{"formula": "GeSiCSn", "sg": "#25", "xc": "DFT-PBEsol", "electronic density of states near the Fermi level (within about 0.2 eV) [states/eV per atom]": 0.287, "average vF [10⁵ m/s]": 7.952}
{"formula": "TlBiMo2O6", "sg": "#25", "case": "+3% equibiaxial strain in (100), other strain components zero", "xc": "DFT (LDA)", "electronic density of states near the Fermi level (within about 0.2 eV) [states/eV per atom]": 0.309}
{"formula": "Cd5SeTe4", "sg": "#139", "xc": "revTPSS", "electronic density of states near the Fermi level (within about 0.2 eV) [states/eV per atom]": 0.403}
{"formula": "Pd2Au3Bi2Si3", "sg": "#10", "xc": "DFT-PBE", "electronic density of states near the Fermi level (within about 0.2 eV) [states/eV per atom]": 0.320}
{"formula": "HfTiGe2", "sg": "#51", "case": "uniaxial [001] strain of -3.6%", "xc": "DFT-PBE", "electronic density of states near the Fermi level (within about 0.2 eV) [states/eV per atom]": 0.481}
{"formula": "GePbCSn", "sg": "P3m1", "xc": "revPBE", "electronic density of states near the Fermi level (within about 0.2 eV) [states/eV per atom]": 0.317}
{"formula": "ZrNb2N3", "sg": "#164", "xc": "DFT-PBE", "electronic density of states near the Fermi level (within about 0.2 eV) [states/eV per atom]": 0.438}
{"formula": "Fe4Ni", "sg": "R-3m", "case": "at 6 GPa", "xc": "DFT-r2SCAN", "electronic density of states near the Fermi level (within about 0.2 eV) [states/eV per atom]": 0.833, "spin polarisation in the vicinity of the Fermi level [%]": -68.84, "largest local magnetic moment (spin contribution) [μB]": 2.890}
{"formula": "PdCuSn8", "sg": "#21", "xc": "DFT-PBE", "electronic density of states near the Fermi level (within about 0.2 eV) [states/eV per atom]": 0.431}
{"formula": "MoAg", "sg": "#65", "case": "+1.6% biaxial strain parallel to (001)", "xc": "DFT-PBEsol", "electronic density of states near the Fermi level (within about 0.2 eV) [states/eV per atom]": 0.759, "average vF [10⁵ m/s]": 5.424, "energy relative to the unstrained structure [meV per atom]": 8.673, "direction-averaged in-plane stress σip (positive for tension) [GPa]": 5.354}
{"formula": "Ru3Ni", "sg": "#47", "case": "5 GPa", "xc": "DFT-PBEsol", "electronic density of states near the Fermi level (within about 0.2 eV) [states/eV per atom]": 1.180, "average vF [10⁵ m/s]": 3.844}
{"formula": "cubic Laves phase ZrW2", "case": "-3.6% biaxial strain parallel to (001)", "xc": "DFT-r2SCAN", "electronic density of states near the Fermi level (within about 0.2 eV) [states/eV per atom]": 0.425, "energy relative to the unstrained structure [meV per atom]": 52.87, "direction-averaged in-plane stress σip (positive for tension) [GPa]": -13.12}
{"formula": "Sn3CGe2", "sg": "#119", "case": "+1.5% biaxial strain parallel to (001)", "xc": "DFT-PBE", "electronic density of states near the Fermi level (within about 0.2 eV) [states/eV per atom]": 0.182, "energy relative to the unstrained structure [meV per atom]": 3.184, "direction-averaged in-plane stress σip (positive for tension) [GPa]": 1.377}
{"formula": "Ti6SnSb", "sg": "#187", "case": "7.5 GPa", "xc": "DFT-PBEsol", "electronic density of states near the Fermi level (within about 0.2 eV) [states/eV per atom]": 1.163}
{"formula": "Heusler Co2VSi", "xc": "DFT-PBE", "electronic density of states near the Fermi level (within about 0.2 eV) [states/eV per atom]": 0.848, "average vF [10⁵ m/s]": 2.023, "spin polarisation in the vicinity of the Fermi level [%]": 62.65, "modulus of rigidity (Hill average) [GPa]": 92.49, "isotropic Young's modulus in the Voigt–Reuss–Hill (VRH) scheme [GPa]": 243.4, "single-crystal elastic constant C11 [GPa]": 291.4}
{"formula": "Nb2VRe", "sg": "P2/m", "case": "-1% uniaxial strain along [010]", "xc": "DFT-PBE", "electronic density of states near the Fermi level (within about 0.2 eV) [states/eV per atom]": 0.727, "average vF [10⁵ m/s]": 5.297}
{"formula": "LaNiSi", "sg": "#109", "xc": "DFT-r2SCAN", "electronic density of states near the Fermi level (within about 0.2 eV) [states/eV per atom]": 0.736}
{"formula": "Ag3In4", "sg": "#139", "case": "uniaxial [001] strain of -0.75%", "xc": "DFT-PBEsol", "electronic density of states near the Fermi level (within about 0.2 eV) [states/eV per atom]": 0.328}
{"formula": "FeCo2NiB4", "sg": "#6", "case": "+2% uniaxial deformation along [010], cell otherwise fixed", "xc": "DFT-PBEsol", "remark": "doubtful", "electronic density of states near the Fermi level (within about 0.2 eV) [states/eV per atom]": 0.201}
{"formula": "LiCu4PAs2", "sg": "#123", "xc": "PBE+D3(BJ)", "electronic density of states near the Fermi level (within about 0.2 eV) [states/eV per atom]": 0.518}
{"formula": "Nb2TiO6", "sg": "#164", "xc": "DFT-PBEsol", "electronic density of states near the Fermi level (within about 0.2 eV) [states/eV per atom]": 0.958, "spin polarisation in the vicinity of the Fermi level [%]": 4.14}
{"formula": "ZnSiN2", "sg": "P-6m2", "xc": "PBE+D3(BJ)", "electronic density of states near the Fermi level (within about 0.2 eV) [states/eV per atom]": 0.385}
{"formula": "Y3Hf3CoHg2", "sg": "Amm2", "xc": "DFT-PBEsol", "electronic density of states near the Fermi level (within about 0.2 eV) [states/eV per atom]": 1.267}
{"formula": "BaCaMn2Bi4", "sg": "#99", "case": "-2% biaxial strain parallel to (100)", "xc": "DFT-PBEsol", "remark": "not the ground state; doubtful", "electronic density of states near the Fermi level (within about 0.2 eV) [states/eV per atom]": 0.648}
{"formula": "FeNi3B4", "sg": "#6", "xc": "DFT-PBE", "electronic density of states near the Fermi level (within about 0.2 eV) [states/eV per atom]": 0.396, "spin polarisation in the vicinity of the Fermi level [%]": -11.96, "largest local magnetic moment (spin contribution) [μB]": 1.089}
{"formula": "B2 CuPd", "sg": "Pm-3m", "xc": "DFT-PBEsol", "remark": "doubtful", "electronic density of states near the Fermi level (within about 0.2 eV) [states/eV per atom]": 0.707}
{"formula": "PtPdNiSi", "sg": "#26", "xc": "DFT-PBEsol", "electronic density of states near the Fermi level (within about 0.2 eV) [states/eV per atom]": 0.558}
{"formula": "HfWTi3C5", "sg": "R3m", "case": "+2% uniaxial strain along [0001]", "xc": "DFT-PBEsol", "electronic density of states near the Fermi level (within about 0.2 eV) [states/eV per atom]": 0.217, "energy relative to the unstrained structure [meV per atom]": 5.685, "uniaxial stress (tension positive) [GPa]": 8.936}
{"formula": "Cd2STe", "sg": "P4/mmm", "xc": "DFT-PBE", "electronic density of states near the Fermi level (within about 0.2 eV) [states/eV per atom]": 0.220, "average vF [10⁵ m/s]": 4.985}
{"formula": "Ga2NAs", "sg": "#31", "xc": "DFT-PBEsol", "electronic density of states near the Fermi level (within about 0.2 eV) [states/eV per atom]": 0.049}
{"formula": "TaVSe5", "sg": "#107", "case": "2 GPa", "xc": "DFT-PBEsol", "electronic density of states near the Fermi level (within about 0.2 eV) [states/eV per atom]": 0.631}
{"formula": "TiNbN2", "sg": "#187", "case": "+3% uniaxial deformation along [0001], cell otherwise fixed", "xc": "DFT (LDA)", "electronic density of states near the Fermi level (within about 0.2 eV) [states/eV per atom]": 0.442, "average vF [10⁵ m/s]": 3.604}